binary-encounter-Bethe (BEB) theory on Hartree-Fock orbitals with an ωB97M-V threshold predicts that gaseous GaHBr (name: bromohydridogallium) (remark: this method missed its lab check) has a peak value of the total electron ionisation cross-section Q_ion of 7.75 Å².
DD-PBE0 on HSE06 geometries predicts that the Mg_{Si}-Sc_{Si} associate in 4H-SiC (4H polytype, charge +1, spin 2, on the hexagonal site of Si and the quasi-cubic site of Si, about Cs symmetry, nucleus: C with 4 Si at 1.87 to 1.90 Å, 2.8 Å from the atom with the most spin, mean of 2 alike) (remark: the ground state is unsure) has an isotropic ¹³C hyperfine coupling constant of 3.83 MHz, a b(¹³C) (where A∥ = a + 2b) of 1.85 MHz and a net spin within the atom's Voronoi cell of 0.070 electrons.